DFT results

| crystal | symmetry | case | functional | remark | result |
|---|---|---|---|---|---|
| TiRhAs | Pnma | Hf substituting for Ti, 1 in 8 | r²SCAN | doubtful: the average over energy may be far from the value at the Fermi level itself, and can even change the other way | DOS within ~0.4 eV of E_F 0.389 states/eV per atom |
| WMoIr3Co3 | P-6m2 | - | GGA-PBEsol | - | DOS within ~0.4 eV of E_F 0.770 states/eV per atom; spin polarization ratio near the Fermi energy 3.05 %; largest local magnetic moment (spin contribution) 0.512 μ_B |